Calculated properties

MgInMoO4 (Imma); r2SCAN meta-GGA; mean spins with what they induce (Mo): 2.76 μB
WGa2MnO8 (Cmmm, orthorhombic); r²SCAN+U; sizes of spin moments (with spin-orbit coupling, Mn): 2.59 μB
USrO4 (Pbcm, orthorhombic); r²SCAN shifted to the HSE06 gap; refractive index at 589 nm (along a): 2.08; refractive index at 589 nm (along b): 2.04; refractive index at 589 nm (along c): 2.05
Sn3AgSe6 (R3, rhombohedral); r²SCAN+rVV10; absorption of a small sphere in water (400 to 700 nm): 12 μm²/μm³; absorption of a small sphere in water (700 to 1350 nm): 4.0 μm²/μm³
FeBa2O3Br (P4/nmm, tetragonal); HSE06 hybrid DFT; theoretical band gap: 3.84 eV
Al3Si (Pm-3m, cubic); r2SCAN meta-GGA; bulk modulus: 89 GPa
Sn3Te2Se (P-3m1, trigonal); HSE06 hybrid DFT; theoretical band gap: 0.00 eV
ThPd2Cs2Te4 (C2/m, monoclinic); r²SCAN+rVV10; states at Fermi level with spin-orbit coupling: 0.40 per eV per atom
C3H10N2O2 (Pna2_1, orthorhombic); HSE06 hybrid DFT; theoretical band gap: 6.31 eV
Bi6RhBa2 (P-3m1, trigonal); r²SCAN+rVV10; volume: 31.4 Å³ per atom
Ti4Hf2C3P3 (C2/c, monoclinic); r2SCAN meta-GGA; field gradient Vzz (Hf): -8.56 ×10²¹ V/m²; field gradient's asymmetry (Hf): 0.22; quadrupole coupling size (Hf): 698 MHz; highest NQR line (Hf): 149 MHz
Lu2Ca (Fd-3m, cubic); r2SCAN meta-GGA; absorption of a small sphere in water (400 to 700 nm): 29 μm²/μm³; absorption of a small sphere in water (700 to 1350 nm): 7.0 μm²/μm³
Al3Pt4Sc2 (Cmce, orthorhombic); r2SCAN meta-GGA; resistivity times mean free path along worst axis: 27.4 ×10⁻¹⁶ Ω m²
TiSrF6 (R-3m, rhombohedral); r²SCAN shifted to the HSE06 gap; refractive index at 589 nm (across c): 1.59; refractive index at 589 nm (along c): 1.62
NbZr3Hf (P-1, triclinic); r2SCAN meta-GGA; field gradient Vzz (Hf): 7.20 ×10²¹ V/m²; field gradient's asymmetry (Hf): 0.36; quadrupole coupling size (Hf): 586 MHz; highest NQR line (Hf): 124 MHz; field gradient Vzz (Nb): 4.83 ×10²¹ V/m²; field gradient's asymmetry (Nb): 0.76
AlGaAu2Ca (I-4m2, tetragonal); r2SCAN meta-GGA; mean Bader charge (Ca): 1.46 e; mean Bader charge (Au): -1.75 e; mean Bader charge (Ga): 0.36 e; mean Bader charge (Al): 1.68 e
Pd11Zr9 (I4/m, tetragonal); r2SCAN meta-GGA; resistivity times mean free path along worst axis: 23.1 ×10⁻¹⁶ Ω m²
SrSeF6 (R-3m, rhombohedral); r2SCAN meta-GGA; electrons per atom (filled shells, Se 4p): 1.6; band centre from the valence band top (filled shells, Se 4p): -6.72 eV; electrons per atom (filled shells, F 2p): 5.5; band centre from the valence band top (filled shells, F 2p): -3.70 eV
IrNiSc2 (P4/mmm, tetragonal); r2SCAN meta-GGA; wavelength (dip in reflectance): 470 nm; reflectance (dip in reflectance): 32 %
InNbTi2 (Cmcm, orthorhombic); r2SCAN meta-GGA; states at the Fermi level: 0.97 per eV per atom
C18H16Cl4N2O2 (P-1, triclinic); r²SCAN+rVV10 shifted to the HSE06 gap; refractive index at long wavelengths: 1.92; electronic permittivity: 3.67; refractive index at 589 nm: 2.08; birefringence at long wavelengths: 0.654; birefringence at 589 nm: 0.939; onset of direct absorption at 1 per μm: 2.58 eV
Y5LaAs6 (C2/m, monoclinic); r²SCAN+rVV10; energy of formation: -1.82 eV per atom
Ti2CuAu (P4/mmm); r2SCAN meta-GGA; sizes of spin moments (with spin-orbit coupling, Ti): 0.75 μB
AgRh3Sr2Sb4 (P-4m2, tetragonal); r2SCAN meta-GGA; electrons per atom (filled shells, Rh 4d): 8.6; band centre from the Fermi level (filled shells, Rh 4d): -2.39 eV; electrons per atom (filled shells, Ag 4d): 9.8; band centre from the Fermi level (filled shells, Ag 4d): -5.41 eV; electrons per atom (filled shells, Sb 5s): 1.6; band centre from the Fermi level (filled shells, Sb 5s): -9.92 eV